Ru(chd) adsorbed on Ru(0001) precovered with 1.9 C6H6 per nm², 1.59 nm² cell, chd: 1,3-cyclohexadiene; rev-vdW-DF2; shortest bond from adsorbate Ru to surface Ru: 2.36 Å; longest Ru-C bond length within the adsorbate: 2.23 Å; longest C-C bond length within the adsorbate: 1.54 Å
gas-phase reaction CrCp2 → CrCp + Cp; PBE0-D3(BJ) (remark: not checked against measurements; a ground state's spin is unsure); bond dissociation enthalpy at 298 K: 365.6 kJ/mol; reaction entropy at 298 K and 1 bar: 209 J/(mol K)
one He atom on free-standing monolayer 1H-MoS2 with two neighbouring S vacancies in the upper face, at the saddle point for passage through the sheet; r2SCAN+rVV10; deformation energy of the sheet: 1.21 eV; net spin moment: 0.00 μB; size of the largest atomic moment that opposes the main one (in its PAW sphere): 0.68 μB; size of the largest atomic moment (in its PAW sphere): 0.68 μB
amorphous mixed oxide of indium, gallium and zinc in the atomic proportions 2:2:1, O atom (bonded to 2 In and 1 Ga; 1.85 Å from the defect) at interstitial H (charge +1; as a hydroxyl; nearest metals Ga at 2.4 Å, Ga at 2.4 Å, In at 2.9 Å, In at 3.1 Å and Ga at 3.1 Å); HSE06 on r2SCAN geometries (remark: such values missed their lab check; a learned potential made the glass); quadrupole coupling C_Q of ¹⁷O: 3.74 MHz
the gas-phase dissociation SnMe(NH2) → Sn(NH2) + CH3; CCSD(T)//ωB97X-D3(BJ) (remark: not checked against measurements); bond dissociation energy at 0 K: 2.46 eV
Ga1 Lu6 Ni2 [Immm, orthorhombic], r2SCAN-optimized geometry with lattice parameters a < b < c; r2SCAN + Boltzmann transport with a constant mean free path (remark: not checked against measurements); transverse orbital magnetoresistance Δρ/ρ (averaged over three axes, with field times mean free path at 100 T nm): 4.4 %; transverse orbital magnetoresistance Δρ/ρ (averaged over three axes, with field times mean free path at 1000 T nm): 100 %; longitudinal orbital magnetoresistance Δρ/ρ (averaged over three axes, with field times mean free path at 100 T nm): 2.2 %; longitudinal orbital magnetoresistance Δρ/ρ (averaged over three axes, with field times mean free path at 1000 T nm): 34 %
GeH(SiH3)F-H + CH3CO3H reaction in water (Ge-H bond oxidation, SiGe cluster model), microsolvated by 3 additional H2O, c(etchant) = 1 mol/L, oxidation in multiple steps; ωB97M-V/SMD//B3LYP-D4 (remark: this method missed its lab check; the change with temperature is unreliable; B3LYP-D4 and ωB97M-V disagree, so the saddle may be misplaced; probably too high, as this functional overestimates saddles with a long O-O bond; ωB97M-V's barriers for Ge and SiGe are far above those from measured etch rates); Gibbs energy barrier at 80 °C (largest rise from the reactants or any minimum reached first): 139.0 kJ/mol; log10 of the Eyring rate per bond in s⁻¹ (80 °C, 1 mol/L of etchant): -7.7
gaseous cyclopentanone; ωB97M-V//ωB97X-D3(BJ); O 2p share of the orbital emptied by vertical ionization: 63 %; C 2p share of the orbital emptied by vertical ionization: 30 %; root-mean-square radius of the orbital emptied by vertical ionization: 1.6 Å
anatase TiO2 co-doped with 2 In substituting for Ti and 2 interstitial Li per 8 formula units, lowest-energy config. found, stress σ = 0, s.g. P1, ideal anatase axes a ≤ b; PBEsol on r2SCAN+rVV10 geometries (remark: not checked against measurements); mean Born effective charge of O along a: -2.75 e; mean Born effective charge of O along b: -2.65 e; mean Born effective charge of O along c: -2.51 e; mean Born effective charge of Li along a: 0.95 e; mean Born effective charge of Li along b: 0.97 e; mean Born effective charge of Li along c: 0.95 e
gas-phase reaction WF5(NEt2) → WF5 + NEt2; PBE0-D3(BJ) (remark: not checked against measurements); bond dissociation enthalpy at 298 K: 293.7 kJ/mol; reaction entropy at 298 K and 1 bar: 214 J/(mol K)
bulk solid phase of AlF3 [R-3c], etch reaction AlF3(s) + 3 HI(g) → AlI3(g) + 3 HF(g); r2SCAN+rVV10; overall reaction energy per atom removed: 4.39 eV
surface reaction SiH3I_ads → SiH3_ads + I_ads on CoSi(100), Co/Si termination; rev-vdW-DF2 (remark: not checked against measurements); reaction energy (each species adsorbed separately): -0.10 eV
NH2/NH-terminated amorphous Si3N4 (4.3 NH2/nm², 4.3 NH/nm²), bis(cyclopentadienyl)dimethylhafnium adsorbed on a full inhibitor layer of acetic acid (bound by AcOH + NH2* → C2H3O2* + NH3; 4.3 per nm²), less one molecule per cell,, 1.16 nm² periodic slab model; ωB97M-V//r2SCAN+rVV10 (remark: not checked against measurements; one patch of a glass that a learned potential made; the slab has a lower form); molecular adsorption energy (negative if bound): -1.06 eV
dissociation of Ta(NH2)Br* into Ta(NH)Br* and H* on N-terminated ε-TaN(10-11); rev-vdW-DF2 (remark: this method puts whole depositions too far uphill); reaction energy (each species adsorbed separately): -0.99 eV
amorphous In-Ga-Zn oxide (In:Ga:Zn = 3:1:1), Ga atom (with a share of the trapped electrons; neighbours O at 1.87, 1.94 and 2.11 Å; nearest metal Zn at 2.33 Å; 1.09 Å from the defect) at an O vacancy holding one H (charge -1; as H on metal; the missing O was bonded to 2 In and 1 Zn; nearest metals Ga at 1.1 Å, Zn at 1.8 Å, Zn at 2.0 Å, In at 3.3 Å and Zn at 3.4 Å); r²SCAN (remark: not checked against measurements; a learned potential made the glass; it may ionize in a larger cell; metals trap two of the electrons, and in HSE06 such forms are almost never as stable as charge +1; without the cell's charged background, about 0.2 eV higher per unit of positive charge; with the core hole its sign may differ); initial-state Ga 1s binding-energy shift (relative to its element's mean in the defect-free film): 0.19 eV; initial-state Ga 1s binding-energy shift (relative to the same atom without the defect): 0.23 eV
H3PO4-assisted Si(NH2)3-N(SiH3)2 + H2O reaction (aqueous Si–N cleavage, silicon nitride cluster model), associative alternative to the lowest reaction path identified, at 1 M etchant with 3 more explicit waters; ωB97M-V/C-PCM//B3LYP-D4 (remark: this method missed its lab check; ωB97M-V's Si-N barriers are far below those from measured etch rates); Gibbs energy barrier at 25 °C (largest rise from the reactants or any minimum reached first): 101.2 kJ/mol
amorphous SiO2 with 4.1 OH per nm², reaction O-[C5H15N2Si]* + Ru(EtCp)2 → O-Ru(EtCp)* + [C5H15N2Si]EtCp (Ru(EtCp)2 = bis(ethylcyclopentadienyl)ruthenium) at a full inhibitor layer of tris(dimethylamino)(methyl)silane (bound by SiMe(NMe2)3 + H* → SiC5H15N2* + C2H7N; 1.4 per nm²), 1.45 nm² cell; ωB97M-V//r2SCAN+rVV10 (remark: not checked against measurements; from a constrained structure, not a true saddle; one patch of a glass that a learned potential made; the slab has a lower form); transition-state energy (relative to the separated reactants): 4.01 eV; activation barrier (from the adsorbed state): 5.03 eV
initially bare amorphous HfO2 surface at an adsorbed HBr coverage of 2.5 nm⁻², in-plane supercell area: 1.20 nm2; r2SCAN+rVV10 (remark: a rebuilt layer, which a real surface needn't reach; one patch of a glass that a learned potential made); shift of the vacuum level from the unmodified surface (against the potential deep in the slab): 0.07 eV
wurtzite ZnO [P6_3mc, hexagonal], nearest-neighbor N_{O}–Zn_{i} pair, charge state +1; r²SCAN (remark: such values missed their lab check, which had only other elements); initial-state Zn 2p binding-energy shift from the perfect crystal (one atom 1.0 Å from the defect's centre): 1.74 eV; initial-state Zn 2p binding-energy shift from the perfect crystal (one atom 1.9 Å from the defect's centre): 1.42 eV; initial-state Zn 2p binding-energy shift from the perfect crystal (one atom 2.0 Å from the defect's centre): 0.90 eV; initial-state Zn 2p binding-energy shift from the perfect crystal (one atom 2.6 Å from the defect's centre): 0.28 eV; initial-state Zn 2p binding-energy shift from the perfect crystal (one atom 2.9 Å from the defect's centre, the lower in value of 2 sorts there): 0.64 eV; initial-state Zn 2p binding-energy shift from the perfect crystal (one atom 2.9 Å from the defect's centre, the higher in value of 2 sorts there): 0.71 eV
Ni1 Si1 [Pnma, orthorhombic], He_{i} diffusion, on the way He takes a site of Si and pushes that atom out, at the highest saddle for diffusion along [010], He next to 4 Ni and 3 Si, host Si displaced off the lattice sites; r²SCAN; vibrational energy ħω of He in the fixed host (lower of two modes across the path): 64 meV; vibrational energy ħω of He in the fixed host (higher of two modes across the path): 86 meV
three-reactant thermal ALD of iridium on the Ir(111) facet, with an IrCl(CO)3 dose, then an O3 dose, then a H2 dose, doses: 10 Pa for 2 s then 100 Pa for 10 s then 100 Pa for 10 s, with 5 s purges; a mean-field microkinetic model on rev-vdW-DF2 (worse than guessing on published processes) (remark: this model missed its lab check; the model has no sink for the precursor's carbon, so any that stays limits growth; by-products leave only because the model's crowding weakens their binding; self-limited growth); net Ir growth per cycle (100 °C): 0.59 atoms/nm²; net Ir growth per cycle (200 °C): 10 atoms/nm²
SiH2I* → SiHI* + H* on the Si-terminated NbSi2(10-12) surface; RPBE//rev-vdW-DF2 (remark: not checked against measurements; a bond is so stretched that an adsorbate may be little more than its pieces); reaction energy (each species adsorbed separately): -0.22 eV
Mo3 Te3 Tl1 [P6_3/m, hexagonal], r2SCAN lattice parameters and atomic positions; r2SCAN + spin-orbit coupling (remark: without dispersion, so weakly bound layers or chains may lie too far apart; its Fermi surface is small, so slight doping could change this greatly); mean Fermi velocity: 6.28 ×10⁵ m/s
amorphous In-Ga mixed oxide with a molar In-to-Ga ratio of 2:1, O atom (bonded to 3 In at 2.08 to 2.12 Å), pristine, quenched model 1; LAK on r2SCAN geometries (remark: such values missed their lab check; a learned potential made the glass); quadrupole coupling C_Q of ¹⁷O: 4.19 MHz
first activated complex formed as HF splits the silicon–germanium bond of Si(GeH3)2(OH)-GeH3 (a cluster mimicking SiGe) in aqueous solution, 3 further explicit waters, etchant at 1 mol/L, associative path; at this point: Si-F forms and 2 H transfers; ωB97M-V/SMD//B3LYP-D4; Si-Ge Wiberg bond order (bond to the leaving group): 0.79; intrinsic atomic orbital charge on the central Si: 0.82 e; intrinsic atomic orbital charge on the leaving Ge: 0.04 e; Si-F Wiberg bond order (forming bond): 0.30
reaction RuCl2(CO)3(g) + 3 [Al(CH3)2Cl]2(g) → RuAl2(s) + 4 Al(CH3)Cl2(g) + 3 CO(g) + 8 CH3(g); rev-vdW-DF2 (remark: this method missed its lab check, putting depositions too far uphill); electronic reaction energy: 16.70 eV; reaction free energy with each gas at 1 bar (200 °C): 7.95 eV; reaction free energy with each gas at 1 bar (300 °C): 6.36 eV; reaction free energy with each gas at 1 bar (400 °C): 4.78 eV
a-InGaZnO4 at a low density of 4.75 g/cm³, Ga atom (bonded to 4 O; 3.34 Å from the defect) at interstitial H (charge +1; as a hydroxyl; nearest metals Ga at 2.4 Å, In at 2.6 Å, Zn at 2.8 Å, Ga at 3.2 Å and Zn at 3.3 Å); r²SCAN (remark: not checked against measurements; a learned potential made the glass; without the cell's charged background, about 0.2 eV higher per unit of positive charge; with the core hole its sign may differ); initial-state Ga 1s binding-energy shift (relative to its element's mean in the defect-free film): -0.18 eV; initial-state Ga 1s binding-energy shift (relative to the same atom without the defect): 0.14 eV
free pair of neutral lutetium and iridium atoms, lowest-energy state found, zero impact parameter, as a function of c.m. collision energy; scalar-relativistic CCSD(T) (remark: not checked against measurements; less sure, as one determinant describes the pair poorly); distance of closest approach (at 300 eV): 0.977 Å
step in which adsorbed CH3OH and adsorbed F react to give adsorbed CH3O and adsorbed HF on Mo(110); harmonic transition-state theory on RPBE//rev-vdW-DF2 (remark: a lower minimum lies just before the saddle); log10 of the forward rate constant in s⁻¹ (200 °C, per site at unit coverages): 8.0; log10 of the forward rate constant in s⁻¹ (300 °C, per site at unit coverages): 8.9; log10 of the forward rate constant in s⁻¹ (400 °C, per site at unit coverages): 9.5
H-terminated Si0.5Ge0.5(100)-(2×1) with one H per dimer atom, etch step (*Ge)(*GeH)(*Si)SiH + HF(g) → (*Ge)(*GeH)SiHF + *SiH (HF breaking the Si-Si back bond), attack on the 2.36 Å bond of Si, initial distances to H, Si, Ge and Ge of 1.49, 2.36, 2.40 and 2.45 Å respectively, 1.22 nm² slab cell; HSE06-D3(BJ)//r2SCAN+rVV10 (remark: r2SCAN+rVV10 missed its lab check on barriers; one random arrangement of the alloy); activation barrier (from the adsorbed state): 1.79 eV; transition-state energy (relative to the separated reactants): 1.60 eV; reverse barrier: 2.04 eV; overall barrier (largest rise from any state to a later one): 1.79 eV
alpha-Al2O3 [R-3c], interstitial C, charge +3, spin 1/2, about C1 symmetry, nucleus: O with 4 Al at 1.85 to 2.01 Å, 2.49 Å from the atom with the most spin; r2SCAN on HSE06 geometries (remark: a lower, rearranged state exists; in a test radical the isotropic part was over 25% off the all-electron value); isotropic ¹⁷O hyperfine coupling a: -16.6 MHz; axial ¹⁷O hyperfine coupling b (A∥ = a + 2b): -6.20 MHz
polar Pca2₁ phase of ZrO2 with 6.25 cat.% Al and compensating vacancies on 1.56% of O sites, (001) film, -3% epitaxial strain, one Zr30Al2O63 SQS supercell; GGA-PBEsol (remark: not checked against measurements); mean static permittivity (at fixed strain): 26.6; static permittivity normal to the film (at fixed strain): 33.4; mean optical permittivity: 5.42; static permittivity along the long axis a (at fixed strain): 20.9; static permittivity along b (at fixed strain): 25.5; static permittivity along the polar axis c (at fixed strain): 33.4